Computed values

Calculations on hexagonal VInO₃ [P6₃/mmc] with r²SCAN yield a strong optical absorption onset E_onset at 10 μm⁻¹ of 2.641 eV, a reflectance (589 nm) of 17.64 %, an index of refraction at 589 nm of 2.448, a k (589 nm) of 0.014, an index of refraction at 193 nm of 1.833 and a k (193 nm) of 1.108.
Calculations on triclinic Al₄B₂N₂As₃P [P1] (at a pressure of 15 GPa) with evGW0@r2SCAN (remark: doubtful) yield a strong optical absorption onset E_onset at 10 μm⁻¹ of 3.300 eV, a reflectance (589 nm) of 25.45 %, an index of refraction at 589 nm of 3.034, a k (589 nm) of 0.072, an index of refraction at 193 nm of 3.025 and a k (193 nm) of 2.437.
With HSE06, we obtain for monoclinic Cu₃AgZn₂Si₂Te₈ [C2] (biaxially strained by -0.5% in the (010) plane) a strong optical absorption onset E_onset at 10 μm⁻¹ of 1.896 eV, a reflectance (589 nm) of 31.97 %, an index of refraction at 589 nm of 3.436, a k (589 nm) of 0.724, an index of refraction at 193 nm of 1.993 and a k (193 nm) of 2.279.
With r²SCAN, we obtain for cubic lanthanum gallium oxide [Pm3̄m] a strong optical absorption onset E_onset at 10 μm⁻¹ of 4.696 eV, a reflectance (589 nm) of 14.22 %, an index of refraction at 589 nm of 2.211, a k (589 nm) of 0.000, an index of refraction at 193 nm of 2.549 and a k (193 nm) of 0.674.
Calculations on Ga4P3Sb [I-42m] with B3LYP yield a strong optical absorption onset E_onset at 10 μm⁻¹ of 3.031 eV, a reflectance (589 nm) of 30.29 %, an index of refraction at 589 nm of 3.446, a k (589 nm) of 0.068, an index of refraction at 193 nm of 1.955 and a k (193 nm) of 3.114.
With MS1, we obtain for trigonal SrBi₂O₆ [P3̄1m] (+1% [112̄0] uniaxial strain) a strong optical absorption onset E_onset at 10 μm⁻¹ of 2.569 eV, a reflectance (589 nm) of 17.98 %, an index of refraction at 589 nm of 2.463, a k (589 nm) of 0.144, an index of refraction at 193 nm of 2.055 and a k (193 nm) of 0.699.
Calculations on HgCN2 [P21/c] (-1.5% biaxial strain in the (001) plane) with optPBE-vdW yield a strong optical absorption onset E_onset at 10 μm⁻¹ of 2.900 eV, a reflectance (589 nm) of 19.43 %, an index of refraction at 589 nm of 2.576, a k (589 nm) of 0.016, an index of refraction at 193 nm of 2.034 and a k (193 nm) of 1.227.
With N12, we obtain for orthorhombic Mg₂PN₃ [Cmc2₁] (+0.75% [001] uniaxial strain) a strong optical absorption onset E_onset at 10 μm⁻¹ of 5.221 eV, a reflectance (589 nm) of 12.71 %, an index of refraction at 589 nm of 2.108, a k (589 nm) of 0.000, an index of refraction at 193 nm of 2.706 and a k (193 nm) of 0.945.
Calculations on PbSrSbBr [R3m] with r2SCAN+rVV10 yield a strong optical absorption onset E_onset at 10 μm⁻¹ of 1.905 eV, a reflectance (589 nm) of 32.82 %, an index of refraction at 589 nm of 3.547, a k (589 nm) of 0.667, an index of refraction at 193 nm of 0.912 and a k (193 nm) of 1.256.
With revTPSS, we obtain for trigonal ScIn₆GaN₈ [P3m1] a strong optical absorption onset E_onset at 10 μm⁻¹ of 2.071 eV, a reflectance (589 nm) of 22.53 %, an index of refraction at 589 nm of 2.710, a k (589 nm) of 0.480, an index of refraction at 193 nm of 1.968 and a k (193 nm) of 1.330.
With HSE06, we obtain for K2O [Pnma] a strong optical absorption onset E_onset at 10 μm⁻¹ of 4.737 eV, a reflectance (589 nm) of 7.488 %, an index of refraction at 589 nm of 1.754, a k (589 nm) of 0.000, an index of refraction at 193 nm of 2.288 and a k (193 nm) of 0.983.
Calculations on SnGe3Se3Te [Amm2] (+1% biaxial strain in the (100) plane) with HSE06 yield a strong optical absorption onset E_onset at 10 μm⁻¹ of 1.162 eV, a reflectance (589 nm) of 61.75 %, an index of refraction at 589 nm of 5.346, a k (589 nm) of 3.954, an index of refraction at 193 nm of 1.268 and a k (193 nm) of 1.891.
With LAK, we obtain for CdO [Fm-3m] a strong optical absorption onset E_onset at 10 μm⁻¹ of 2.536 eV, a reflectance (589 nm) of 18.40 %, an index of refraction at 589 nm of 2.457, a k (589 nm) of 0.304, an index of refraction at 193 nm of 1.849 and a k (193 nm) of 0.687. When CdO (Fm-3m) is measured, the refractive index is 2.49 (at 670.8 nm, 298 K).
Calculations on trigonal carborundum [P3m1] (+2% [11̄00] uniaxial strain) with mBJ yield a strong optical absorption onset E_onset at 10 μm⁻¹ of 5.556 eV, a reflectance (589 nm) of 18.75 %, an index of refraction at 589 nm of 2.528, a k (589 nm) of 0.000, an index of refraction at 193 nm of 3.894 and a k (193 nm) of 0.755. When unstrained SiC (wurtzite, P63mc) is measured, the refractive index is 2.648 (at 589.5 nm).
With r²SCAN, we obtain for orthorhombic Sn₂Cd₂S₃Se [Pmm2] (at the lattice parameters of Pb₂Cd₂S₃Se) a strong optical absorption onset E_onset at 10 μm⁻¹ of 1.844 eV, a reflectance (589 nm) of 33.96 %, an index of refraction at 589 nm of 3.401, a k (589 nm) of 1.109, an index of refraction at 193 nm of 1.345 and a k (193 nm) of 1.952.
With HSE06, we obtain for trigonal LaBiAl₂O₆ [P3̄m1] a strong optical absorption onset E_onset at 10 μm⁻¹ of 5.071 eV, a reflectance (589 nm) of 13.22 %, an index of refraction at 589 nm of 2.143, a k (589 nm) of 0.000, an index of refraction at 193 nm of 2.527 and a k (193 nm) of 0.981.
Calculations on rhombohedral Mg₂ZrTiO₆ [R3] (biaxially strained by +1% in the (112̄0) plane) with HSE06 yield a strong optical absorption onset E_onset at 10 μm⁻¹ of 5.428 eV, a reflectance (589 nm) of 11.70 %, an index of refraction at 589 nm of 2.039, a k (589 nm) of 0.000, an index of refraction at 193 nm of 2.192 and a k (193 nm) of 0.888.
With evGW0@PBEsol, we obtain for trigonal Al₃B₃N₃SbP₂ [P31m] a strong optical absorption onset E_onset at 10 μm⁻¹ of 3.346 eV, a reflectance (589 nm) of 23.92 %, an index of refraction at 589 nm of 2.913, a k (589 nm) of 0.061, an index of refraction at 193 nm of 2.489 and a k (193 nm) of 1.726.
Calculations on tetragonal zinc selenate [I4₁/a] (+0.75% [100] uniaxial strain) with rev-vdW-DF2 yield a strong optical absorption onset E_onset at 10 μm⁻¹ of 3.492 eV, a reflectance (589 nm) of 14.00 %, an index of refraction at 589 nm of 2.196, a k (589 nm) of 0.000, an index of refraction at 193 nm of 2.122 and a k (193 nm) of 0.530.
With TASK, we obtain for orthorhombic Ag₂GeSTe₂ [Cmc2₁] a strong optical absorption onset E_onset at 10 μm⁻¹ of 1.192 eV, a reflectance (589 nm) of 26.88 %, an index of refraction at 589 nm of 2.918, a k (589 nm) of 0.783, an index of refraction at 193 nm of 1.892 and a k (193 nm) of 1.724.
Calculations on monoclinic BiAsSb₂S₃Te₃ [Pm] with HSE06+D3(BJ) (remark: doubtful) yield a strong optical absorption onset E_onset at 10 μm⁻¹ of 1.307 eV.
Calculations on trigonal BaZn₂As₂ [P3̄m1] (biaxially strained by +2% in the (0001) plane) with HSE06 yield a strong optical absorption onset E_onset at 10 μm⁻¹ of 1.861 eV, a reflectance (589 nm) of 40.92 %, an index of refraction at 589 nm of 4.315, a k (589 nm) of 0.983, an index of refraction at 193 nm of 1.347 and a k (193 nm) of 2.352.
With HSE12s, we obtain for monoclinic BaSeF₆ [C2] (at the lattice parameters of BaSF₆) a strong optical absorption onset E_onset at 10 μm⁻¹ of 6.422 eV, a reflectance (589 nm) of 6.066 %, an index of refraction at 589 nm of 1.653, a k (589 nm) of 0.000, an index of refraction at 193 nm of 2.501 and a k (193 nm) of 0.127.
Calculations on orthorhombic AuC₆F₅ [Cmcm] with rev-vdW-DF2 yield a strong optical absorption onset E_onset at 10 μm⁻¹ of 2.449 eV, a reflectance (589 nm) of 16.78 %, an index of refraction at 589 nm of 2.388, a k (589 nm) of 0.000, an index of refraction at 193 nm of 1.463 and a k (193 nm) of 0.651.